GGA-PBE predicts that Zr2Pd5Zn5 (space group Cm) (-0.8% biaxial strain in the (001) plane) has a maximum first-shell bond length around palladium of 3.128 Å and a lattice strain Δd/d0 of the (001) planes of 0.912 %.
GGA-PBEsol gives Fe2PtPd3Ni2 (space group Pmm2) (-0.8% biaxial strain in the (001) plane) a maximum first-shell bond length around palladium of 2.744 Å and a lattice strain Δd/d0 of the (001) planes of 0.949 %.
GGA-PBEsol gives Pt3PdZn4 (space group Pmm2) (+0.75% biaxial strain parallel to (001)) a maximum first-shell bond length around palladium of 2.787 Å and a lattice strain Δd/d0 of the (001) planes of -1.053 %.
GGA-PBE predicts that PdNiSi2 (space group P21/m) (+1.5% biaxial strain in the (001) plane) has a maximum first-shell bond length around palladium of 2.864 Å and a lattice strain Δd/d0 of the (001) planes of -1.545 %.
GGA-PBEsol predicts that HfZrPdPtSi2 (space group Pmc21) (-0.8% biaxial strain parallel to (010)) has a maximum first-shell bond length around palladium of 3.080 Å and a lattice strain Δd/d0 of the (010) planes of 0.581 %.
GGA-PBEsol gives MnPd (space group C2/m) (at 12 GPa) a maximum first-shell bond length around palladium of 2.803 Å and a ΔV/V of -6.674 %.
r²SCAN predicts that PbPdS2 (space group Imma) (at 8 GPa) has a maximum first-shell bond length around palladium of 2.311 Å and a ΔV/V of -13.17 %.
GGA-PBE gives FePtPdNi (space group Pmmm) (+2% biaxial strain parallel to (001)) a maximum first-shell bond length around palladium of 2.723 Å and a lattice strain Δd/d0 of the (001) planes of -2.286 %.
r²SCAN predicts that CoPdSbAs (space group Pmm2) (+2.4% biaxial strain parallel to (001)) has a maximum first-shell bond length around palladium of 2.815 Å and a lattice strain Δd/d0 of the (001) planes of -2.779 %.
GGA-PBE gives TaTiPd2Si4 (space group Pm) (at 10 GPa) a maximum first-shell bond length around palladium of 2.606 Å and a ΔV/V of -6.703 %.
GGA-PBE predicts that PdNi2 (space group Immm) (+0.75% uniaxial strain along [001]) has a maximum first-shell bond length around palladium of 2.652 Å.
DFT-LDA gives IrPdGeSi (space group Pm) (+1.2% biaxial strain parallel to (100)) a maximum first-shell bond length around palladium of 3.014 Å and a lattice strain Δd/d0 of the (100) planes of -0.842 %.
GGA-PBEsol predicts that PtPdAu2 (space group P2/m) (under uniaxial strain of +1.5% in the [100] direction) has a maximum first-shell bond length around palladium of 2.845 Å and an average strain perpendicular to the loading direction of -0.530 %.
GGA-PBE gives Pd3HgCd3Sn (space group Pm) (remark: doubtful) a maximum first-shell bond length around palladium of 3.456 Å.
GGA-PBEsol predicts that MnFePd3Ni3 (space group Pmm2) (+1.6% uniaxial strain along [001]) has a maximum first-shell bond length around palladium of 2.671 Å and an average strain perpendicular to the loading direction of -0.589 %.
GGA-PBE predicts that PdTeSe (space group C2/m) (under uniaxial strain of -1.5% in the [010] direction) has a maximum first-shell bond length around palladium of 2.703 Å and an average strain perpendicular to the loading direction of 0.538 %.
GGA-PBE gives PtPd2Ni3Si3 (space group Pm) (-1% biaxial strain in the (001) plane) a maximum first-shell bond length around palladium of 2.983 Å and a lattice strain Δd/d0 of the (001) planes of 1.318 %.
GGA-PBEsol gives PdPt3SiGe3 (space group Pm) (-0.8% biaxial strain parallel to (010)) a maximum first-shell bond length around palladium of 2.991 Å and a lattice strain Δd/d0 of the (010) planes of 1.023 %.
GGA-PBE predicts that PtPdNi2Si4 (space group Pm) (-1% biaxial strain parallel to (001)) has a maximum first-shell bond length around palladium of 2.832 Å and a lattice strain Δd/d0 of the (001) planes of 1.075 %.
GGA-PBE gives MnCoPdNi (space group Pmm2) (-1% biaxial strain parallel to (001)) a maximum first-shell bond length around palladium of 2.759 Å and a lattice strain Δd/d0 of the (001) planes of 0.835 %.
rev-vdW-DF2 predicts that ordered PdSe1.5S0.5 (space group P21) (-1% biaxial strain parallel to (001)) has a maximum first-shell bond length around palladium of 2.484 Å and a lattice strain Δd/d0 of the (001) planes of 2.934 %.
GGA-PBEsol gives Pt5Pd3Si8 (space group Pm) (at 1.5 GPa) a maximum first-shell bond length around palladium of 2.886 Å and a ΔV/V of -0.788 %.
GGA-PBE gives PdNiGeSi (space group P21/m) (+3% biaxial strain in the (001) plane) a maximum first-shell bond length around palladium of 2.936 Å and a lattice strain Δd/d0 of the (001) planes of -3.446 %.
GGA-PBEsol gives CoPdNi2Ge4 (space group Pm) (under uniaxial strain of +0.75% in the [100] direction) a maximum first-shell bond length around palladium of 2.880 Å and an average strain perpendicular to the loading direction of -0.310 %.
GGA-PBE predicts that PdNi3GeSi3 (space group Pm) (at 8 GPa) has a maximum first-shell bond length around palladium of 2.768 Å and a ΔV/V of -4.586 %.
GGA-PBEsol predicts that PtPdNi2 (space group C2/m) (under uniaxial strain of +1% in the [100] direction) has a maximum first-shell bond length around palladium of 2.662 Å and an average strain perpendicular to the loading direction of -0.276 %.
GGA-PBEsol gives PdPt3Si4 (space group Amm2) (under uniaxial strain of -1% in the [010] direction) a maximum first-shell bond length around palladium of 2.539 Å and an average strain perpendicular to the loading direction of 0.423 %.
GGA-PBEsol predicts that Fe3Co4PtPd4 (space group Pmm2) (-1.5% biaxial strain in the (010) plane) has a maximum first-shell bond length around palladium of 2.643 Å and a lattice strain Δd/d0 of the (010) planes of 1.758 %.
GGA-PBE gives PdPt2Te3 (space group Cmc21) (+2% biaxial strain parallel to (001)) a maximum first-shell bond length around palladium of 2.945 Å and a lattice strain Δd/d0 of the (001) planes of -1.683 %.
r²SCAN gives Pt3PdGe4 (space group Pm) (under uniaxial strain of +2% in the [010] direction) a maximum first-shell bond length around palladium of 3.015 Å and an average strain perpendicular to the loading direction of -0.686 %.
GGA-PBE predicts that polarite (BiPd) (+0.5% biaxial strain parallel to (001)) has a maximum first-shell bond length around palladium of 3.311 Å and a lattice strain Δd/d0 of the (001) planes of -0.592 %.
GGA-PBEsol gives CoPdGe2 (space group Pmn21) (under uniaxial strain of -1.5% in the [100] direction) a maximum first-shell bond length around palladium of 2.906 Å and an average strain perpendicular to the loading direction of 0.617 %.